formula; symmetry; system; functional; result
Ta6FeBi2; P-62m; lattice parameters set to Ta6FeSb2 values; PBEsol; average DOS within approximately ±0.2 eV of the Fermi level 0.622 states/eV per atom
CaBiAsO6; P312; -; vdW-DF; harmonic mean of the directional hole effective masses 3.856 mₑ